Calculated properties

G0W0@ωB97X-D3(BJ)//ωB97X-D3(BJ) gives gaseous MoO2H(iPr-amd) (name: (N,N'-diisopropylacetamidinato)hydridodioxomolybdenum) (remark: not checked against measurements) a binding energy of occupied level 13 (counted from the highest, with levels of like energy grouped) of 13.6 eV, a binding energy of occupied level 14 (counted from the highest, with levels of like energy grouped) of 13.7 eV, a binding energy of occupied level 15 (counted from the highest, with levels of like energy grouped) of 13.8 eV, a binding energy of occupied level 16 (counted from the highest, with levels of like energy grouped) of 13.8 eV, a binding energy of occupied level 17 (counted from the highest, with levels of like energy grouped) of 14.7 eV and a binding energy of occupied level 18 (counted from the highest, with levels of like energy grouped) of 15.4 eV.
DFT-r2SCAN predicts that an argon interstitial in cubic lanthanum oxide (Ia3̄) has a Bader charge of the Ar atom (defect charge 0) of -0.04 e and a Bader charge of the Ar atom (defect charge -1) of -0.05 e.
LC-ωPBE-D3(BJ)/SMD//B3LYP-D4 gives the aqueous cleavage of the Si-N bond of Si(OSiH3)3-NHSiH3 (a cluster model of silicon oxynitride) by HO2⁻ (keeping its O-O bond) (with 3 extra explicit water molecules and 1 M etchant, via an associative route) (remark: this method missed its lab check; ωB97M-V's Si-N barriers are far below those from measured etch rates) a Gibbs energy barrier at 25 °C (largest rise from the reactants or any minimum reached first) of 35.8 kJ/mol and a log10 of the Eyring rate per bond in s⁻¹ (25 °C, 1 mol/L of etchant) of 6.5.
DFT-HSE06 gives a vacancy on the indium sublattice next to silicon at the gallium position in IGZO (InGaZnO₄) (P2/m) (ordered-cation cell, In site, coordination number 6 (O), d_avg = 2.19 Å, M = 2 μB (q = 0), M = 1 μB (q = -1)) (remark: one charge is never the lowest (negative U); the same atoms are lower as another defect) a transition level above valence band (0/-1) of 1.01 eV and a transition level below conduction band (0/-1) of 2.01 eV.
r²SCAN with a full core hole predicts that an O atom (of a hydroxyl; neighbours In at 2.13 Å (which has 5 O), Zn at 2.16 Å (4 O), In at 2.22 Å (5 O); H at 0.976 Å; 0.98 Å from the defect) at interstitial H (charge +1; as a hydroxyl; nearest metals In at 2.6 Å, In at 2.7 Å, Zn at 2.9 Å, In at 3.2 Å and In at 3.3 Å) in In-Ga-Zn oxide (amorphous, 4:2:3 metal atomic ratio) (1 eV broadening, energies calibrated against the measured ZnO peak) (remark: not checked against measurements; a learned potential made the glass) has a peak cross-section of the O K-edge absorption (1st of 3 peaks) of 1.03 Mb, a peak cross-section of the O K-edge absorption (2nd of 3 peaks) of 1.27 Mb and a peak cross-section of the O K-edge absorption (3rd of 3 peaks) of 0.55 Mb.
LC-ωPBE-D3(BJ)/SMD//B3LYP-D4 gives Si–Sn bond oxidation by peracetic acid in water (Si(OH)₃–SnH₃ cluster model of SiGeSn) (extra explicit H2O: 3, etchant: 1 M, path: alternative to the lowest found, mechanism: one-step oxidation) (remark: this method missed its lab check) a Gibbs energy barrier at 25 °C (largest rise from the reactants or any minimum reached first) of 80.3 kJ/mol.
LAK on r²SCAN geometries predicts that an O atom (bonded to 4 In; 3.53 Å from the defect) at interstitial H (charge +1; as a hydroxyl; nearest metals In at 2.4 Å, In at 2.6 Å, In at 2.7 Å, Ga at 2.8 Å and Ga at 2.8 Å) in In-Ga-Zn oxide (amorphous, 4:1:1 metal atomic ratio) (remark: such values missed their lab check; a learned potential made the glass; includes a lasting rearrangement of the glass) has a quadrupole coupling C_Q of ¹⁷O of -2.10 MHz.
optB88-vdW//rev-vdW-DF2 gives RhF adsorbed on Rh(111) precovered with 11.9 Zn per nm² (1.01 nm² cell) (remark: the same calculation in rev-vdW-DF2 missed its lab check on clean surfaces) a formation energy (against Rh(s), HF(g) and H2(g)) of -0.50 eV and a change in adsorption energy from the clean surface (positive if weaker) of -1.42 eV.
optB88-vdW//rev-vdW-DF2 predicts that atomic Cl on Al₃Ta(110), Al termination, precovered by 17.2 Al per nm² (simulation cell of 1.4 nm² in the surface plane) (remark: the same calculation in rev-vdW-DF2 missed its lab check on clean surfaces) has an adsorption energy (negative if bound) of -3.73 eV and a change in adsorption energy from the clean surface (positive if weaker) of 0.17 eV.
DD-r²SCAN gives a gallium-vacancy complex in germanium (Ge) (ground-state configuration in each charge state) a lowest principal value of the elastic dipole (positive if it expands the crystal) (charge -2, Fermi level at the valence band top) of -10.5 eV, a middle principal value of the elastic dipole (positive if it expands the crystal) (charge -2, Fermi level at the valence band top) of -7.4 eV and a highest principal value of the elastic dipole (positive if it expands the crystal) (charge -2, Fermi level at the valence band top) of 0.3 eV.
r²SCAN ΔSCF on HSE06 geometries predicts that a Si atom (bonded to 1 F at 1.58 Å and 3 O at 1.60 to 1.63 Å; bonded to the added F; 1.9 Å into the amorphous SiO2 from the interface) at a regular Si-Si bond with added 2 F (charge 0; 1.1 Å into the amorphous SiO2 from the interface) in a stack of SiO₂/Si(001) (remark: atoms' shifts narrowly missed their lab check; one small model of the interface; atoms move off their sites; the frozen core made Si's shifts 12% too large in test molecules; includes this model's interface dipole) has a core-level Si 2p binding-energy shift (relative to the mean line inside the Si without the defect) of 4.28 eV.
DFT-r2SCAN gives β-Ga2O3 (C2/m) with Ce on 1.67% of the Ga sites (6.3×10²⁰ cm⁻³) (periodic array of neutral dopants, site beside 6 O, at the undoped r2SCAN lattice, no spin-orbit coupling) (remark: not checked against measurements; dopant states pin the Fermi level, so the carrier count is an estimate) a magnetic moment per dopant of -0.77 μB, a magnetic moment on Ce of -0.71 μB and a magnetic moment on Ce's neighbors of 0.04 μB.